Simulation summary

Task: estimate the PBEsol on HSE06 geometries result for a pair made of calcium at the aluminum position and germanium at the aluminum position in wurtzite aluminum nitride (charge -1, spin 1/2, about C1 symmetry, nucleus: N with 3 Al at 1.87 to 1.89 Å and 1 Ge at 2.01 Å, 2.01 Å from the atom with the most spin) (remark: this charge is never the stable one).
Answer: isotropic part of the nitrogen-14 hyperfine tensor 64.7 MHz, ¹⁴N dipolar HFCC A_dip (A∥ = A_iso + 2A_dip) 4.48 MHz, CQ(¹⁴N) 1.54 MHz and N↑ − N↓ in the atom's Voronoi cell 0.113 electrons

Task: estimate the DD-PBE0 on HSE06 geometries result for a pair made of carbon at the nitrogen position and silicon at the boron position in BN (boron nitride) [F-43m] (charge +1, spin 1/2, about C3v symmetry, nucleus: N with 4 B at 1.56 Å, 4.24 Å from the atom with the most spin, mean of 3 alike) (remark: probably depends on the cell's size).
Answer: isotropic part of the nitrogen-14 hyperfine tensor 0.71 MHz, ¹⁴N dipolar HFCC A_dip (A∥ = A_iso + 2A_dip) 1.03 MHz, CQ(¹⁴N) 0.18 MHz and N↑ − N↓ in the atom's Voronoi cell 0.015 electrons